Simulation summary

r2SCAN+rVV10 gives an isolated Mo adatom on Au(111) under 1.5% biaxial compressive strain an energy in the hcp hollow less that in the fcc hollow of 0.032 eV. LC-ωPBE-D3(BJ)/SMD//B3LYP-D4 with no outer waters gives the aqueous-phase ligand exchange equilibrium [Ru(C3H4N2)2(H2O)4]³⁺ + C3H4N2 ⇄ [Ru(C3H4N2)3(H2O)3]³⁺ + H2O (ligand, in any protonation state: imidazole) (remark: the same calculation in ωB97M-V/SMD missed its lab check; the method's mean absolute error on like measurements is 10.4 log units) a log10 of the binding constant at 25 °C of 11.4. DFT (PBEsol) gives the band of the bend of OH bonded to Si (the lower in wavenumber of 2 such; 2 modes per cell) at the reacting site after the step O-H* + SiMe3(OMe) → O-SiMe2(OMe)* + CH4 on amorphous SiO2 with a surface OH density of 4.1 nm⁻² (1.5 nm² cell) (remark: not checked against measurements; one small patch, and a learned potential made the glass; the product may have lower forms; rough, from few k-points) an infrared intensity (per cell, summed over both in-plane directions) of 21 km/mol. HSE06 hybrid DFT predicts that O vacancy with added Cl near the amorphous HfO2/amorphous SiO2 interface (0.3 Å into the amorphous HfO2 from interface 1) (remark: one site in one model) has a net spin moment (charge state +1) of 0.00 μB, a length of the Cl atom's shortest bond, to Si (charge state +1) of 2.073 Å and an intrinsic atomic orbital (IAO) charge of the Cl atom (charge state +1) of -0.18 e. harmonic transition-state theory on optB88-vdW//rev-vdW-DF2 gives the reaction Hf(cyclo[CCHCHCHCH])CpCl* → Hf(cyclo[CCHCHCHCH])(Cp)* + Cl* on Hf/N-terminated HfN(100) (remark: the same calculation in rev-vdW-DF2 missed its lab check on barriers) a log10 of the forward rate constant in s⁻¹ (200 °C) of 1.4, a log10 of the forward rate constant in s⁻¹ (300 °C) of 3.2, a log10 of the forward rate constant in s⁻¹ (400 °C) of 4.6 and a log10 of the backward rate constant in s⁻¹ (300 °C, per site at unit coverages) of 5.1. PBEsol on r2SCAN+rVV10 geometries predicts that a shorted capacitor of polar (Pca21) Hf0.5Zr0.5O2 (001) between Mo(110) electrodes (8 cation planes thick, ordered alloy, bcc Mo strained to fit the film, abrupt single-domain model, polarization counted from cubic fluorite, with 1/2 O added and 1/2 H added for each outermost cation at its top interface, polarized toward the top interface) (remark: not checked against measurements) has a shift of the top interface's electron barrier from the stoichiometric interface's of 0.05 eV. ωB97M-V/SMD//B3LYP-D4 predicts that the aqueous cleavage of the Sn-O bond of Sn(OH)3-OSn(OH)3 (a cluster model of SnO2) by HF with H3O⁺ (3 further explicit waters, etchant at 1 mol/L, its parts already together, an alternative to the lowest path found, a path on which the metal first binds the new group) (remark: this method missed its lab check; the metal has fewer neighbors than in many solids, so may react far more easily than its film; the metal may hold too few waters; ωB97M-V's barriers on metals are below measured ones; forms with a further bridge, which can be much lower, were left out) has a Gibbs energy barrier at 25 °C (largest rise from the reactants or any minimum reached first) of 46.8 kJ/mol. r2SCAN meta-GGA predicts that a Zn atom (bonded to 4 O; 3.94 Å from the defect) at interstitial H (charge -1; as a hydroxyl; nearest metals Zn at 2.5 Å, Zn at 2.5 Å, Zn at 2.7 Å, Ga at 2.8 Å and In at 3.1 Å) in amorphous phase of In-Ga-Zn-O with 1:1:2 cation stoichiometry (remark: such values missed their lab check; a learned potential made the glass; it may ionize in a larger cell; metals trap two of the electrons, and in HSE06 such forms are almost never as stable as charge +1; includes a lasting rearrangement of the glass) has a quadrupole coupling C_Q of ⁶⁷Zn of -19.7 MHz and a field-gradient asymmetry η of 0.56. r2SCAN-D4/SMD//B3LYP-D4 predicts that Sn–O bond cleavage in Sn(OH)3-OSn(OH)3 (a cluster model of SnO2) by H3PO4 in aqueous solution (2 further explicit waters, etchant at 1 mol/L, a path on which the metal first binds the new group) (remark: this method missed its lab check; includes the metal's uptake of water; the metal may hold too few waters; forms with a further bridge, which can be much lower, were left out) has a Gibbs energy of the reactant complex relative to the separated reactants (25 °C) of -72.3 kJ/mol, a Gibbs energy of the first transition state relative to the separated reactants (Sn-O forms and H transfer, 25 °C) of -59.6 kJ/mol, a Gibbs energy of the first intermediate relative to the separated reactants (with the bond whole and a new group other than water on the metal, 25 °C) of -110.4 kJ/mol, a Gibbs energy of the second intermediate relative to the separated reactants (with the bond whole and a new group other than water on the metal, 25 °C) of -128.2 kJ/mol and a Gibbs energy of the product complex relative to the separated reactants (25 °C) of -80.6 kJ/mol. optB88-vdW//rev-vdW-DF2 predicts that the reaction CF2* → CF* + F* on Pt(111) (remark: the same calculation in rev-vdW-DF2 missed its lab check) has an activation barrier from the adsorbed reactant of 0.77 eV. r2SCAN meta-GGA gives an In atom (with a share of the trapped electrons; neighbours O at 2.07, 2.22, 2.23 and 2.34 Å; H at 1.70 Å; nearest metal Ga at 2.88 Å; 1.7 Å from the defect) at an O vacancy with one H 2.3 Å away (charge -1; as H on metal; the missing O was bonded to 4 In; the metals nearest to the vacant site are Ga at 1.6 Å, In at 2.2 Å, In at 2.3 Å, In at 2.6 Å and In at 3.7 Å) in amorphous In-Ga-O with In:Ga = 3:1 (remark: such values missed their lab check, which had only other elements; a learned potential made the glass; it may ionize in a larger cell; metals trap two of the electrons, and in HSE06 such forms are almost never as stable as charge +1) a quadrupole coupling C_Q of ¹¹⁵In of -502 MHz and a field-gradient asymmetry η of 0.45. PBEsol on HSE06 geometries gives W on C's site in C in Fd-3m (charge +1, spin 1/2, about D2d symmetry, nucleus: W with 12 C at 1.86 to 2.60 Å, part of the defect and with the most spin) (remark: transition-metal guests' couplings missed their lab check; much of the isotropic part may be the PAW potential's error; the PAW potential made test molecules' isotropic parts too large; the orbital term is left out, and may be large; the isotropic part lacks core polarization) an isotropic ¹⁸³W hyperfine coupling a of -46.5 MHz. harmonic transition-state theory on r2SCAN+rVV10//rev-vdW-DF2 predicts that the reaction SiH3CH3* → CH3* + SiH3* on Co/Si-terminated CoSi(100) precovered with 1.9 (EtCp) per nm² (1.56 nm² cell) (remark: the same calculation in rev-vdW-DF2 missed its lab check on clean surfaces' barriers; the slab's lower magnetic state isn't used) has a log10 of the backward rate constant in s⁻¹ (300 °C, per site at unit coverages) of 1.9 and a log10 of the reaction probability per collision from the gas (300 °C, if the layer doesn't block it) of -1.5. DFT (PBEsol) predicts that wurtzite-type AlN with gallium substituted on 8.33% and yttrium on 8.33% of the cation sites (stress-free, one quasi-random Al40Ga4Y4N48 cell, uniform polarization reversal through the layered hexagonal structure) (remark: not checked against measurements) has a switching barrier of 208.3 meV per formula unit and an energy of the reversed state relative to the start, with the dopants left in place of 2.5 meV per formula unit. HSE06 on r2SCAN+rVV10 geometries predicts that Ca-doped wurtzite ZnO with Ca on 8.33% of cation sites ((0001) film at +2% biaxial strain, one quasi-random Zn44Ca4O48 cell, uniform polarization reversal through the layered hexagonal structure) (remark: not checked against measurements) has a switching barrier of 165.4 meV per formula unit. B2GP-PLYP-D3(BJ)//ωB97X-D3(BJ) gives the gas-phase ion-pair formation e⁻ + Se(NHMe)(NEtMe) → Se(NEtMe)⁻ + NHMe⁺ (rearranged) + e⁻ (remark: not checked against measurements) a thermochemical threshold energy at 0 K of 6.51 eV. PBEsol ΔSCF on r2SCAN+rVV10 geometries gives a surface Ta atom (bonded to 5 N, and to F of the adsorbate; 0.5 Å below the adsorbate-free surface's top heavy atom) beside reacted CF3 (split into CF2 (on Ta) and F (on Ta)) on bare cubic TaN(100), distorted (coverage 0.65 per nm²) (remark: its lab check passed, but had no case like this; the thin slab distorts; the surface is metastable, as it has a lower form; the slab is probably too thin, so it may be 0.4 eV off; its calibration, in a metal, may not carry over; other products may be lower) a core-level Ta 4f7/2 binding energy (from the Fermi level, calibrated to one measured line) of 24.11 eV. PBEsol on HSE06 geometries predicts that hafnium-site titanium neighboring the oxygen self-interstitial in ferroelectric orthorhombic HfO2 (charge +1, spin 1/2, about C1 symmetry, nucleus: O with 1 O at 1.31 Å, 1 Ti at 2.16 Å and 1 Hf at 2.22 Å, part of the defect and with the most spin) (remark: this charge is never the stable one; the electron may be partly the host's own) has an isotropic ¹⁷O hyperfine coupling a of -18.9 MHz, an axial ¹⁷O hyperfine coupling b (A∥ = a + 2b) of -72.5 MHz and a net spin on the atom (in its Voronoi cell) of 0.415 electrons. r2SCAN+rVV10 predicts that the reaction Zn-O + H2O → Zn-OH + H-O of one molecule with one Zn-O bond in a-ZnSnO3 (at the bond with the lowest transition state found) (remark: barely checked against measurements; a learned potential made the glass; probably about 0.2 eV too low, to judge by coupled cluster on molecules; the search is unsure in glasses with a metal) has an activation barrier (from the molecule's lowest state beside the bond) of 0.46 eV. HSE06 on r2SCAN geometries predicts that Si-doped cubic BN (F-43m) with 6.25% of the B sites substituted (5.3×10²¹ cm⁻³) (periodic array of neutral dopants, at the undoped r2SCAN lattice, no spin-orbit coupling) (remark: this method missed its lab check; the Fermi level is uncertain) has a Fermi level above the valence band edge of 6.582 eV. HSE06 hybrid DFT predicts that a rhodium interstitial defect in 4H-SiC in P63mc (4H polytype, charge +2, spin 1/2, about Cs symmetry, nucleus: Si with 4 C at 1.87 to 1.89 Å, 3.74 Å from the atom with the most spin) (remark: the isotropic part lacks core polarization) has a principal ²⁹Si hyperfine value (smallest in size) of -17.0 MHz, a principal ²⁹Si hyperfine value (middle in size) of -17.2 MHz and a principal ²⁹Si hyperfine value (largest in size) of -23.4 MHz. HSE06-D3(BJ)//r2SCAN+rVV10 gives the reaction SbCl3(g) → SbCl2* + Cl* (dissociative adsorption) at neighbouring atoms of two dimers in one row (bare Si and bare Si) on otherwise H-covered Si(001)-2×1 (2.36 nm² cell) (remark: not checked against measurements) a reaction energy (from the separated reactants to the product) of -3.30 eV. r2SCAN meta-GGA predicts that Pca2₁ HfO2 with Al on 6.25% and Ta on 6.25% of the cation sites ((001) film at -2% biaxial strain, one quasi-random Hf28Al2Ta2O64 cell, uniform polarization reversal with the polar and spacer layers swapping roles) (remark: the same calculation in r2SCAN+rVV10 missed its lab check; real films switch at far lower fields) has an intrinsic coercive field from the path's steepest slope (forward) of 17.6 MV/cm and an intrinsic coercive field from the path's steepest slope (backward) of 15.6 MV/cm. r2SCAN meta-GGA predicts that bulk InAs (F-43m) in which 3.12% of the indium sites are occupied by calcium (impurity density 5.6×10²⁰ cm⁻³) (periodic array of neutral dopants, at the undoped r2SCAN+rVV10 lattice, no spin-orbit coupling) (remark: the same calculation in HSE06 missed its lab check) has a theoretical change in the band gap (undoped host with as many holes in jellium) of 0.010 eV, a rise of the absorption edge (undoped host with as many holes in jellium) of 0.405 eV, an optical effective mass (undoped host with as many holes in jellium) of 0.476 m_e and a unscreened plasma energy (undoped host with as many holes in jellium) of 1.27 eV.